Sb substituting for Si (site 2 of 2) in LuSi2NbO8 in I-4 (1 in 8) was studied in DFT-PBEsol (remark: doubtful), where its net magnetic moment of the simulation cell (spin only) equals 0.092 μB and its maximum local spin moment equals 0.008 μB. A $\mathrm{Pb_{Na}}$ center in InNaK$_2$Br$_4$ in P2/m, monoclinic (1 in 4) was studied in DFT-r2SCAN, where its net magnetic moment of the simulation cell (spin only) equals 1 μB and its maximum local spin moment equals 0.407 μB. Within WC, a $\mathrm{Ge_{P}}$ center in CrLaP$_2$O$_8$ in P$\bar{3}$, trigonal (1 in 6) is found to have a net magnetic moment of the simulation cell (spin only) of 8 μB and a maximum local spin moment of 2.550 μB. Ba substituting for Y in delafossite YCuO2 in R-3m (1 in 7) was studied in DFT-PBEsol, where its net magnetic moment of the simulation cell (spin only) equals 0.959 μB and its maximum local spin moment equals 0.092 μB. Within DFT-r2SCAN, a $\mathrm{Rh_{Fe}}$ center in ε-FeSi (1 in 32) is found to have a net magnetic moment of the simulation cell (spin only) of 33.03 μB and a maximum local spin moment of 1.812 μB. Cu substituting for Cd in wurtzite CdS in P63mc (1 in 18) was studied in PBEsol+SOC (remark: doubtful), where its net magnetic moment of the simulation cell (spin only) equals 0.311 μB, its maximum local spin moment equals 0.110 μB and its largest orbital moment magnitude on any atom equals 0.025 μB. Within DFT-PBEsol, a $\mathrm{Au_{Si}}$ center (site 2 of 5) in 15R-SiC (1 in 20) (remark: doubtful: the moment doesn't fit the electron count, so bands are partly filled on this k-mesh) is found to have a net magnetic moment of the simulation cell (spin only) of 0.875 μB and a maximum local spin moment of 0.133 μB. A $\mathrm{Mg_{V}}$ center in VNbO$_5$ in Pnma, orthorhombic (1 in 4) was studied in PBEsol+U (remark: doubtful: the moment doesn't fit the electron count, so bands are partly filled on this k-mesh), where its net magnetic moment of the simulation cell (spin only) equals 1.369 μB and its maximum local spin moment equals 0.916 μB. Within DFT (LDA), Bi substituting for Te (6-fold site) in Te4O9 in R-3 (1 in 8) (remark: doubtful) is found to have a net magnetic moment of the simulation cell (spin only) of 0.301 μB and a maximum local spin moment of 0.014 μB. Within DFT-r2SCAN, a $\mathrm{Hg_{Sb}}$ center in CrSbSe$_3$ in Pnma, orthorhombic (1 in 8) is found to have a net magnetic moment of the simulation cell (spin only) of 23 μB and a maximum local spin moment of 3.053 μB. Within mBEEF, a neutral Cl interstitial in MnCl4 in P2/c (30-atom cell) is found to have a net magnetic moment of the simulation cell (spin only) of 19 μB and a maximum local spin moment of 3.761 μB. Within DFT-r2SCAN, Y substituting for W in 2H-WTe2 in P63/mmc (1 in 8) (remark: doubtful) is found to have a net magnetic moment of the simulation cell (spin only) of 0.347 μB and a maximum local spin moment of 0.098 μB. Within DFT-HSE06, a $\mathrm{V_{As}}^{0}$ center (4-fold site) in Al$_3$B$_3$P$_4$As$_2$ in P3m1, trigonal (48-atom cell) is found to have a net magnetic moment of the simulation cell (spin only) of 1 μB and a maximum local spin moment of 0.338 μB. A $\mathrm{Si_{B}}$ center in LiBC$_4$N$_4$ in P$\bar{4}$3m, cubic (1 in 4) was studied in DFT-PBEsol, where its net magnetic moment of the simulation cell (spin only) equals 1 μB and its maximum local spin moment equals 0.051 μB. Within r²SCAN+D3(BJ)-ATM, a $\mathrm{Sc_{i}}^{0}$ center in Sc$_2$BaSe$_4$O$_{12}$ in P$\bar{1}$, triclinic (38-atom cell) is found to have a net magnetic moment of the simulation cell (spin only) of 1 μB and a maximum local spin moment of 0.170 μB. A $\mathrm{O_{i}}^{0}$ center in Ni$_8$Ca in I4/mmm, tetragonal (27-atom cell) was studied in DFT-HSE06, where its net magnetic moment of the simulation cell (spin only) equals 17.67 μB and its maximum local spin moment equals 0.992 μB. A $\mathrm{In_{Mg}}$ center (4-fold site) in Zn$_4$Mg$_2$S$_5$Te in P3, trigonal (1 in 6) was studied in PBEsol+U, where its net magnetic moment of the simulation cell (spin only) equals 0.925 μB and its maximum local spin moment equals 0.242 μB. Within PBEsol+D3, a $\mathrm{Cu_{Cd}}$ center in ordered Mg$_{0.5}$Cd$_{0.5}$I$_2$ in R$\bar{3}$m, rhombohedral (1 in 4) is found to have a net magnetic moment of the simulation cell (spin only) of 1 μB and a maximum local spin moment of 0.307 μB. Within DFT-r2SCAN, a $\mathrm{Si_{N}}$ center (next to 4 In and 2 Sc) in In$_3$Sc$_2$YN$_6$ in Pmmm, orthorhombic (1 in 24) is found to have a net magnetic moment of the simulation cell (spin only) of 1 μB and a maximum local spin moment of 0.340 μB. A neutral Bi-on-S antisite in KBiS2 in P-3m1 (36-atom cell) was studied in DFT-HSE06 (remark: doubtful), where its net magnetic moment of the simulation cell (spin only) equals 1 μB. Within DFT-PBEsol, Sn substituting for Ga in CuGaBr4 in I-4 (20% Sn) is found to have a net magnetic moment of the simulation cell (spin only) of 1 μB and a maximum local spin moment of 0.142 μB. Within SCAN+rVV10, P substituting for Se (next to 1 Ca, 4 Mg and 1 Mn) in CaMg2MnSe4 in Fmmm (1 in 16) is found to have a net magnetic moment of the simulation cell (spin only) of 1 μB and a maximum local spin moment of 4.398 μB. Within r²SCAN+D4, a $\mathrm{Si_{N}}$ center in GaInNAs in Pmc2$_1$, orthorhombic (1 in 8) is found to have a net magnetic moment of the simulation cell (spin only) of 0.944 μB and a maximum local spin moment of 0.171 μB. A $\mathrm{Nb_{Sn}}$ center in NaCl-type SnSe (25% Nb) was studied in DFT (LDA) (remark: doubtful: the moment doesn't fit the electron count, so bands are partly filled on this k-mesh), where its net magnetic moment of the simulation cell (spin only) equals 2.789 μB and its maximum local spin moment equals 2.410 μB. Within DFT (LDA), a $\mathrm{V_{Mo}}^{0}$ center in MoW$_2$S$_5$Te in P3m1, trigonal (36-atom cell) (remark: doubtful: the moment doesn't fit the electron count, so bands are partly filled on this k-mesh) is found to have a net magnetic moment of the simulation cell (spin only) of 1.757 μB and a maximum local spin moment of 0.245 μB. Within optB88-vdW, Ir substituting for Ta in Ba2AlTaO6 in Fm-3m (1 in 4) is found to have a net magnetic moment of the simulation cell (spin only) of 2 μB and a maximum local spin moment of 0.960 μB. A $\mathrm{Te_{I}}$ center (site 3 of 3) in W$_2$O$_3$I$_4$ in P$\bar{1}$, triclinic (1 in 16) was studied in rVV10 (remark: doubtful: the moment doesn't fit the electron count, so bands are partly filled on this k-mesh), where its net magnetic moment of the simulation cell (spin only) equals 0.552 μB and its maximum local spin moment equals 0.049 μB. Within vdW-DF-C09, a $\mathrm{Hg_{Ag}}$ center (8-fold site) in AlZnAg$_2$F$_7$ weberite (1 in 8) (remark: doubtful) is found to have a net magnetic moment of the simulation cell (spin only) of 0.072 μB and a maximum local spin moment of 0.035 μB. A $\mathrm{Ag_{Mn}}$ center in HMnNiO$_3$ in Cmc2$_1$, orthorhombic (1 in 4) was studied in DFT-PBEsol (remark: doubtful: the moment doesn't fit the electron count, so bands are partly filled on this k-mesh), where its net magnetic moment of the simulation cell (spin only) equals 3.199 μB and its maximum local spin moment equals 3.105 μB. Within DFT-r2SCAN, a $\mathrm{V_{Pt}}^{0}$ center (site 5 of 5) in Pt$_{14}$MnNb in P4/mmm, tetragonal (32-atom cell) (remark: doubtful) is found to have a net magnetic moment of the simulation cell (spin only) of 8.761 μB. Within r²SCAN+rVV10, a $\mathrm{Ru_{Re}}$ center in ReSTe in I$\bar{4}$m2, tetragonal (1 in 8) is found to have a net magnetic moment of the simulation cell (spin only) of 1 μB and a maximum local spin moment of 0.279 μB. Au substituting for Si in β-Y2Si2O7 in C2/m (1 in 6) was studied in DFT (LDA), where its net magnetic moment of the simulation cell (spin only) equals 1 μB and its maximum local spin moment equals 0.379 μB.